{"formula": "HfAg2CsF8", "sg": "C2/m, no. 12", "xc": "DFT (r2SCAN)", "hole eff. mass (2° from a) [m_0]": 5.6, "mh* (2° from c*) [m_0]": 18, "hole effective mass along the b axis [m_0]": 18}
{"formula": "CdCa2Cl6", "sg": "C2/m, no. 12", "xc": "r²SCAN+rVV10", "hole eff. mass (8° from a) [m_0]": 1.2, "hole effective mass along the b axis [m_0]": 4.6, "mh* (8° from c*) [m_0]": 7.1}
{"formula": "FeCaBaF7", "sg": "P2/c, no. 13", "xc": "r²SCAN+U", "effective hole mass parallel to a [m_0]": 6.4, "hole effective mass along the b axis [m_0]": 28}
{"formula": "GdTa6Cl18", "sg": "R-3", "xc": "r²SCAN+rVV10", "mh* (ab plane) [m_0]": 18, "m*h,∥c [m_0]": 8.4}
{"formula": "Cs2PtBr2Cl2", "sg": "Pmm2", "xc": "r²SCAN+rVV10", "effective hole mass parallel to a [m_0]": 6.8, "m*h,∥c [m_0]": 20, "hole effective mass along the b axis [m_0]": 23}
{"formula": "NdTeO3Br", "sg": "P4/nmm, no. 129", "xc": "r²SCAN+rVV10", "mh* (ab plane) [m_0]": 1.1}
{"formula": "VTl2NaBr6", "sg": "R-3, no. 148", "xc": "r²SCAN+U+rVV10", "mh* (ab plane) [m_0]": 2.6, "m*h,∥c [m_0]": 8.4}
{"formula": "Pu3NaRb2O12", "sg": "R-3m, no. 166", "xc": "DFT (r2SCAN)", "mh* (ab plane) [m_0]": 7.8, "m*h,∥c [m_0]": 17}